Calculated properties

rev-vdW-DF2//r2SCAN+rVV10 predicts that the etch step *HfF4 + *O + HF(g) + HF(g) → *HfF4-F + *O-H + HF(g) (HF splitting its H-F bond over HfF4 and O, with a second HF as the proton's relay) on HfO₂(1̄11) (monoclinic, fluorinated surface, 18.3 F/nm²) (Hf site, CN = 7, starting bonds (Å): O 1.96/1.98/2.22, F 2.01/2.05/2.14/2.34, cell 1.31 nm²) (remark: not checked against measurements; a better way to the gas may need less; the product is barely a minimum; the surface is metastable, as it has a lower form) has an energy of the desorbed gaseous product relative to its adsorbed state of 0.46 eV.

rev-vdW-DF2 gives the band of the twist of CH2 bonded to C and N (the lower in wavenumber of 2 such; one mode per cell) at the reacting site after the step O-H* + SiMe3(NEt2) → O-SiMe2(NEt2)* + CH4 on amorphous SiO2 with 4.1 OH per nm² (1.5 nm² cell) (remark: such values missed their lab check in r2SCAN+rVV10; one small patch, and a learned potential made the glass; the product may have lower forms) a vibrational frequency in the harmonic approximation of 1290 1/cm.